{"compound": "Ga3AsSb2", "space_group": "P3m1", "system": "(11-20) surface, 4.2 Å film", "method": "PBEsol", "CBM depth below vacuum [eV]": 3.88}
{"compound": "In2PBr", "space_group": "Pmn2_1", "system": "2D sheet, number of layers: 1", "method": "HSE06@PBE", "CBM depth below vacuum [eV]": 5.15}
{"compound": "Bi3SbTe6", "space_group": "Pm", "system": "2D sheet, number of layers: 1", "method": "PBE+D3(BJ)", "CBM depth below vacuum [eV]": 4.28}
{"compound": "ScGaO3", "space_group": "C2/m", "system": "(100) surface, 12.7 Å film", "method": "PBE", "CBM depth below vacuum [eV]": 3.08}
{"compound": "In4Se3S", "system": "2D sheet", "method": "r²SCAN", "remark": "doubtful", "CBM depth below vacuum [eV]": 4.10}
{"compound": "AgCuAl2O4 (11-20) surface", "space_group": "P-6m2", "system": "7.3 Å slab", "method": "PBE", "CBM depth below vacuum [eV]": 3.60}
{"compound": "TiVO4 (100) surface", "space_group": "P-42_1m", "system": "9.1 Å slab", "method": "r²SCAN", "CBM depth below vacuum [eV]": 5.45}
{"compound": "AgInSe2 (11-20) surface", "space_group": "P3m1", "system": "4.3 Å slab", "method": "LDA", "CBM depth below vacuum [eV]": 4.09}
{"compound": "Bi6Te6Se2S", "system": "2D sheet", "method": "PBE", "CBM depth below vacuum [eV]": 4.57}
{"compound": "w-BN", "space_group": "P63mc", "system": "(10-10) surface, 8.9 Å film", "method": "LDA", "CBM depth below vacuum [eV]": 2.99, "measured": "BN (cubic, F-43m): electron affinity -0.3 eV"}
{"compound": "3R-MoS2", "space_group": "R3m", "system": "2D sheet, layer count 3", "method": "LDA", "remark": "doubtful", "CBM depth below vacuum [eV]": 4.26, "measured": "MoS2 (P63/mmc): electron affinity 4 eV"}
{"compound": "GaAlAs2 (11-20) surface", "space_group": "P3m1", "system": "8.0 Å slab", "method": "PBE+D4", "CBM depth below vacuum [eV]": 3.91}
{"compound": "AgPAsI", "space_group": "Pmm2", "system": "(110) surface, 5.5 Å film", "method": "PBEsol", "CBM depth below vacuum [eV]": 4.49}
{"compound": "HfTiN2Cl2", "space_group": "P21/m", "system": "sheet, 2 layers", "method": "PBE+D3(BJ)", "CBM depth below vacuum [eV]": 5.22}
{"compound": "Ga5P2As3", "space_group": "Imm2", "system": "(100) surface, 3.9 Å film", "method": "HSE06@PBE", "remark": "doubtful: the k-points may have missed a band edge, or a crossing of bands", "CBM depth below vacuum [eV]": 3.38}
{"compound": "chalcopyrite AgGaS2", "space_group": "I-42d", "system": "(110) surface, 8.2 Å film", "method": "PBE+D3", "CBM depth below vacuum [eV]": 4.22}